[PBE0-D3(BJ)//ωB97X-D3(BJ)] an intermediate of the gas-phase ligand exchange TaF5 + Al(CH3)3 → Ta(CH3)F4 + Al(CH3)2F, singlet, with both the old and the new bonds (remark: not checked against measurements): enthalpy at 298 K with respect to the infinitely separated reactants = -106.5 kJ/mol
[r²SCAN-D4//ωB97X-D3(BJ)] reactant complex of the gas-phase reaction CoCp(CO) + SiF(OH)(OSiH3)2 → CoH(OSiF(OSiH3)2)Cp(CO), triplet; second reactant: a molecular model of a silanol beside a fluoride; surface modeled: silica (remark: not checked against measurements): enthalpy at 298 K with respect to the infinitely separated reactants = -42.3 kJ/mol
[PBE0-D3(BJ)//ωB97X-D3(BJ)] product adduct in the gas-phase ligand-exchange reaction of ZrF₄ with AlCl₃ to give ZrClF₃ and AlCl₂F, multiplicity: singlet (remark: not checked against measurements): enthalpy at 298 K with respect to the infinitely separated reactants = -139.8 kJ/mol
[PBE0-D3(BJ)//ωB97X-D3(BJ)] reactant complex (RC) for the ligand-exchange reaction MoCl₄ + SiH₂I₂ → MoCl₃I + SiH₂ClI in the gas phase, in the S = 1 spin state (remark: not checked against measurements): enthalpy at 298 K with respect to the infinitely separated reactants = -21.9 kJ/mol
[PBE0-D3(BJ)//ωB97X-D3(BJ)] reactant complex of the gas-phase oxidative addition Rh(C2H4)Cp + SiH2Cl2 → RhH(SiHCl2)(C2H4)Cp, multiplicity: singlet (remark: not checked against measurements): enthalpy at 298 K with respect to the infinitely separated reactants = -69.3 kJ/mol
[r²SCAN-D4//ωB97X-D3(BJ)] the reactant complex of the gas-phase protolysis GaF3 + HI → GaF2I + HF, singlet (remark: not checked against measurements): enthalpy at 298 K with respect to the infinitely separated reactants = -50.7 kJ/mol
[PW6B95-D3(BJ)//ωB97X-D3(BJ)] reactant complex of the gas-phase protolysis Ir(acac)3 + HCl → Ir(acac)2Cl + Hacac, singlet; Hacac: acetylacetone (enol), acac: acetylacetonate (remark: not checked against measurements): enthalpy at 298 K with respect to the infinitely separated reactants = -32.0 kJ/mol
[PBE0-D3(BJ)//ωB97X-D3(BJ)] reactant complex (RC) for the ligand-exchange reaction TiF₄ + AlH(CH₃)₂ → TiHF₃ + Al(CH₃)₂F in the gas phase, multiplicity: singlet (remark: not checked against measurements): enthalpy at 298 K with respect to the infinitely separated reactants = -54.9 kJ/mol